{"formula": "BeNi", "sg": "Pm-3m", "case": "-0.8% biaxial strain in the (001) plane", "xc": "DFT-PBE", "volume [Å³/atom]": 9}
{"formula": "ordered ZnSn₀.₅Si₀.₅O₃", "sg": "R3", "xc": "MACE-MPA-0 (machine-learned potential)", "formation energy [eV/atom]": -1.9}